Computed values

Calculations on C6H3F3 in #15 with SCAN+rVV10 (remark: doubtful: it includes the strain energy of another functional's geometry) yield an E_form of -0.53 eV per atom.

With RPA@r²SCAN, we obtain for W2AlPt in #47 an E_form of -0.14 eV per atom.

With DFT-r2SCAN, we obtain for PtPd3Ni4 in #8 (spins ferromagnetic) (remark: doubtful: it includes the strain energy of another functional's geometry) an E_form of -0.02 eV per atom.

With SCAN+rVV10, we obtain for PbGeBr4 in #12 an E_form of -0.93 eV per atom.

Calculations on ordered NiGe0.5Si0.5 in #129 with DFT-r2SCAN yield an E_form of -0.28 eV per atom.

Calculations on Au2CuSb4 in #166 with r²SCAN+rVV10 yield an E_form of 0.06 eV per atom.

Calculations on Cd2OSe in P4/nmm with TPSS (remark: doubtful: it includes the strain energy of another functional's geometry) yield an E_form of -0.74 eV per atom.

Calculations on MnFeCo20Cu2 in #38 with DFT-r2SCAN (remark: doubtful) yield an E_form of 0.04 eV per atom.

Calculations on NiCoSi4 in #166 with MACE-MPA-0 (machine-learned potential) yield an E_form of -0.43 eV per atom.

With r²SCAN+rVV10, we obtain for TiZrTaSe6 in #156 an E_form of -1.24 eV per atom.

With revTPSS, we obtain for Pb3Mg3S2Se4 in #164 (remark: doubtful: it includes the strain energy of another functional's geometry) an E_form of -0.94 eV per atom.

With optB88-vdW, we obtain for W3Si5C8 in #156 (remark: doubtful: it includes the strain energy of another functional's geometry) an E_form of 0.14 eV per atom.